Computed values

AuGaSSe (I212121) by SevenNet-0 (machine-learned potential) (remark: doubtful: it relaxed to a cell whose proportions differ from the given one's by over 8%) → heat of formation -0.35 eV/atom
Cu₂InGaSe₄ (I-4, no. 82) by M06-2X → theoretical lowest direct bandgap 4.016 eV
SrMg₂N₂ (P-3m1, no. 164) by DFT-PBEsol → C33 187.1 GPa, C44 85.01 GPa, Poisson's ratio (Hill) 0.201, polycrystalline longitudinal elastic wave velocity vl 7.224 km/s, transverse elastic wave velocity in the polycrystal 4.420 km/s, Debye temperature from elastic constants 599.2 K
NbMo₃C₂N₂ (P-3m1, no. 164) by hybrid DFT (HSE06) (remark: doubtful: it includes the strain energy of another functional's geometry) → heat of formation -0.36 eV/atom
MgCdS₂ (Pmmn, no. 59) by DFT (r2SCAN) → cell parameter a 3.774 Å, cell parameter along the b axis 5.329 Å, c-axis length 7.573 Å, mass per unit volume 4.380 g/cm³, avg. NN distance rNN 2.626 Å, mean interatomic distance between sulfur and its 6 nearest neighbouring atoms 2.671 Å
Na₅HBr₃F (Cm, no. 8) by DFT-PBEsol → VRH shear modulus G 9.09 GPa, isotropic Young's modulus in the Voigt–Reuss–Hill (VRH) scheme 23.92 GPa, Poisson's ratio (Hill) 0.316, polycrystalline longitudinal elastic wave velocity vl 3.403 km/s, transverse elastic wave velocity in the polycrystal 1.766 km/s
Ca2H2O2ClBr (P3m1) by hybrid DFT (HSE06) → theoretical bandgap 5.70 eV
Na2ScO6Br (R-3) by hybrid DFT (HSE06) → theoretical lowest direct bandgap 3.068 eV